DFT results

Calculations on a surface Si atom (bonded to 3 Ge, and to C of the adsorbate; 0.4 Å below the adsorbate-free surface's top heavy atom) beside reacted AlMe3 (split into C2H6Al (on Ge and Si) and CH3 (on Si)) on bare Si0.5Ge0.5(100), with buckled dimers (p(2×2)) (coverage 0.82 per nm²) with r2SCAN on r2SCAN+rVV10 geometries (remark: one random arrangement of the alloy; other products may be lower) yield a ground-state q_Bader(Si) of 1.05 e and a Si Bader charge (core-hole state, incl. hole charge) of 0.02 e.
With r2SCAN on r2SCAN+rVV10 geometries, we obtain for a Si atom (in C6H15O3Si; bonded to 3 O, and to O of the surface) of the adsorbed product of the step O-H* + Si(OEt)4 → O-Si(OEt)3* + EtOH on α-cristobalite SiO2(101) with 4.9 single silanols per nm² (coverage 0.61 per nm²) (remark: the product may have lower forms) a ground-state q_Bader(Si) of 3.21 e, a Si Bader charge (core-hole state, incl. hole charge) of 3.45 e and a change in adsorbate Bader electron population from the ground state to the core-hole state (overestimates electron transfer) of 0.21.
Calculations on a surface Si atom (bonded to 4 Ni and Si, and to Cl of the adsorbate; level with the adsorbate-free surface's top heavy atom) beside intact adsorbed AlMe2Cl on bare Pnma-NiSi(010) (shortest cell edge along b) (θ = 0.89 nm⁻²) with r2SCAN on r2SCAN+rVV10 geometries (remark: the thin slab distorts; the surface is metastable, as it has a lower form; at best metastable, as a reacted form is lower) yield a ground-state q_Bader(Si) of 0.66 e and a Si Bader charge (core-hole state, incl. hole charge) of -0.10 e.
Calculations on a vacancy–vacancy defect pair (V(C)–V(C)) in 4H-SiC (space group P6₃mc, no. 186) (4H, q = -2, C site (4 × Si at 1.89 Å)) with DFT-r2SCAN (remark: the vacancy's electrons may be shared out unevenly) yield a Bader partial charge q on one silicon atom lying 1.0 Å from the defect center of 1.09 e, a Bader partial charge q on one silicon atom lying 2.2 Å from the defect center of 1.89 e, a q_Bader(Si) for one atom 2.3 Å from the defect center (lower of 2 distinct values at this distance) of 1.81 e, a Bader charge of one Si atom 2.3 Å from the defect center (higher value of the 2 types at that distance) of 1.88 e, a Bader partial charge q on one silicon atom lying 2.4 Å from the defect center of 1.78 e and a q_Bader(C) for one atom 2.6 Å from the defect center (lower of 2 distinct values at this distance) of -2.70 e.
Calculations on a Ga dopant on a Si site in beta-Si₃N₄ (charge -1, atom: Si with 4 N at 1.68 to 1.75 Å, 2.9 Å from the defect) with DFT-r2SCAN yield a Si Bader charge q (ground state) of 3.11 e and a Bader charge difference Δq of Si (defective minus pristine crystal) of 0.00 e.
Calculations on a Si atom (bonded to 4 O) of intact adsorbed Si(OEt)4 on bare Si(100) in the p(2×2) buckled-dimer reconstruction (θ = 0.85 nm⁻²) with r2SCAN on r2SCAN+rVV10 geometries (remark: at best metastable, as a reacted form is lower) yield a ground-state q_Bader(Si) of 3.19 e, a Si Bader charge (core-hole state, incl. hole charge) of 3.39 e and a change in adsorbate Bader electron population from the ground state to the core-hole state (overestimates electron transfer) of 0.15.
With DFT-r2SCAN, we obtain for an added Si atom in a-Ta₂N (starting positions at the largest voids, after relaxation, mean over sites) (remark: a learned potential made the glass) a net Bader charge on Si at the saddle point of the lowest-barrier jump of 0.28 e, a Bader atomic volume of Si at the saddle point of the lowest-barrier jump of 13.5 Å3, an on-site magnetic moment of silicon at the saddle point of the lowest-activation-energy hop of 0.0 μB and a first-neighbor distance of Si at the saddle of the hop with the lowest activation energy of 1.79 Å.
With r2SCAN on r2SCAN+rVV10 geometries, we obtain for a Si atom (bonded to 4 O, and to Co of the surface) of intact adsorbed Si(OEt)4 on bare CoSi2(111), ending in a Si-Co-Si trilayer (coverage 0.91 per nm²) a ground-state q_Bader(Si) of 2.44 e, a Si Bader charge (core-hole state, incl. hole charge) of 2.16 e and a change in adsorbate Bader electron population from the ground state to the core-hole state (overestimates electron transfer) of 0.87.
Calculations on a vacancy–Si defect pair (V(Ga)–Si(As)) in GaAs (charge -2, atom: Si with 3 Ga at 2.40 Å, part of the defect) with DFT-r2SCAN yield a Si Bader charge q (ground state) of 0.00 e.
With DFT-r2SCAN, we obtain for a H–B defect pair (Hᵢ–B(Si)) in sinoite (Si₂N₂O) (defect charge of 0) a Bader partial charge q on one silicon atom lying 3.8 Å from the defect center of 3.12 e, a Bader partial charge q on one nitrogen atom lying 3.8 Å from the defect center of -2.31 e, a Bader partial charge q on one oxygen atom lying 3.9 Å from the defect center of -1.64 e and a Bader partial charge q on one nitrogen atom lying 4.2 Å from the defect center of -2.31 e.
Calculations on a Si atom (in Cl3Si; bonded to 3 Cl, and to Ti of the surface) of reacted SiCl4 (split into Cl3Si (on Ti) and Cl (on Ti)) on bare TiN(100) (coverage 0.86 per nm²) with r2SCAN on r2SCAN+rVV10 geometries (remark: other products may be lower) yield a ground-state q_Bader(Si) of 1.58 e, a Si Bader charge (core-hole state, incl. hole charge) of 1.08 e and a change in adsorbate Bader electron population from the ground state to the core-hole state (overestimates electron transfer) of 0.78.
Calculations on a Si–C defect pair (Si(Al)–C(O)) in sapphire (Al₂O₃) (charge -1, atom: Si with 1 C at 1.72 Å and 5 O at 1.80 to 2.06 Å, part of the defect) with DFT-r2SCAN yield a Si Bader charge q (ground state) of 3.02 e.
Calculations on a surface Si atom (bonded to 2 Si and 4 Ti, and to C of the adsorbate; 0.1 Å above the adsorbate-free surface's top heavy atom) beside intact adsorbed pyrrole on TiSi₂(001) (Strukturbericht C54, clean surface) (θ = 0.64 nm⁻²) with r2SCAN on r2SCAN+rVV10 geometries (remark: the thin slab distorts; the surface is metastable, as it has a lower form) yield a ground-state q_Bader(Si) of 0.15 e and a Si Bader charge (core-hole state, incl. hole charge) of -0.55 e.